Computed values

BiZrSbO6 [P-31c, #163] | DFT-r2SCAN | modulus of elasticity in shear: 63.6 GPa | Young's modulus E: 166 GPa | transverse contraction ratio: 0.30 | mass density: 6.86 g/cc | hydrostatic bulk modulus: 133 GPa | elastic anisotropy index Aᵁ: 0.62
SrCaCrF7 [Pnma] | r2SCAN+U | effective mass of electrons along the crystallographic b axis: 3.8 m0 | effective electron mass in the c direction: 18 m0
thorium disilicide [P6/mmm, #191] | DFT-r2SCAN | absorptive part of the interband relative permittivity at 0.5 eV: 69 | absorptive part of the interband relative permittivity at 0.75 eV: 82 | absorptive part of the interband relative permittivity at 1 eV: 77 | absorptive part of the interband relative permittivity at 1.25 eV: 56 | absorptive part of the interband relative permittivity at 1.5 eV: 29 | absorptive part of the interband relative permittivity at 2 eV: 17
Cs3ICl2 [P-3m1, #164] | r2SCAN shifted to the HSE06 gap+SOC | n_⊥c (λ = 589 nm): 1.66 | n (E ∥ c, λ = 589 nm): 1.67
Cu6AuGe2 [Immm, #71] | DFT-r2SCAN | Cu–Cu nearest-neighbor distance: 2.40 Å | first-neighbor distance r(Cu–Ge): 2.48 Å | first-neighbor distance r(Cu–Au): 2.70 Å
CsNpTe2 [P63/mmc, #194] | r2SCAN+rVV10 | average Bader volume per Cs atom: 40.2 Å3 | average Bader volume per Np atom: 24.3 Å3 | average Bader volume per Te atom: 49.2 Å3
Ba3Pu2MoO9 [P2/m] | DFT-r2SCAN | Pu spin moment magnitude (with SOC): 3.41 μB | total spin magnetization with SOC: 9.67 μB per formula unit
CaCu(CO3)2 [P-1, #2] | r2SCAN+U | V/N: 10.8 Å3/atom
PbMgSn2Br8 [P2/m, #10] | r2SCAN+rVV10 | hole effective mass at 21° from the normal to the ab plane: 0.41 m0 | hole effective mass at 21° from the a axis: 1.7 m0 | hole effective mass along b: 2.3 m0
La2PdPtO6 [C2/m, #12] | r2SCAN+SOC | magnitude of the valence-band spin splitting: 0.00 meV | α (VB spin splitting): 0.00 eV Å | conduction band spin-splitting energy: 0.00 meV | spin-splitting parameter α of the conduction band: 0.00 eV Å
C4H14Br2N2O [C2/c, #15] | r2SCAN+rVV10 | hole effective mass at 14° from the normal to the ab plane: 1.8 m0 | hole effective mass at 14° from the a axis: 14 m0 | hole effective mass along b: 16 m0
LaY2Mg3Ir2Pt [Amm2, #38] | DFT-r2SCAN | B_0: 91 GPa